{"compound": "CsSrScBr₆", "space_group": "#163", "method": "r²SCAN+rVV10", "nearest neighbours (Sc–Br) [Å]": 2.66, "nearest neighbours (Sr–Br) [Å]": 3.03, "nearest neighbours (Cs–Br) [Å]": 3.55}